Within r2SCAN meta-GGA, amorphous Hf84Si10La6 oxide (remark: a learned potential made the glass) is found to have a static dielectric constant of 17.418. a-Ge42S58 was studied in r2SCAN meta-GGA (remark: a learned potential made the glass), where its static dielectric constant equals 11.414. Within r2SCAN meta-GGA, a-Si57H43 (ρ = 1.769 g/cm³) (remark: a learned potential made the glass) is found to have a static dielectric constant of 8.147. Within r2SCAN meta-GGA, amorphous 93.6SiO2-6.4Al2O3 (mol%) (remark: a learned potential made the glass) is found to have a static dielectric constant of 4.011. Within r2SCAN meta-GGA, amorphous 33.3Al2O3-52SiO2-14.7MgO (mol%) (remark: a learned potential made the glass) is found to have a static dielectric constant of 6.791. amorphous Si49N20H17C14 at 2.000 g/cm³ was studied in r2SCAN meta-GGA (remark: a learned potential made the glass), where its static dielectric constant equals 9.933. Within r2SCAN meta-GGA, a-Zr0.68La0.32O1.141N0.466 (remark: a learned potential made the glass) is found to have a static dielectric constant of 26.581. Within r2SCAN meta-GGA, amorphous Zr57Ti31Nb12 oxide (remark: a learned potential made the glass) is found to have a static dielectric constant of 25.327.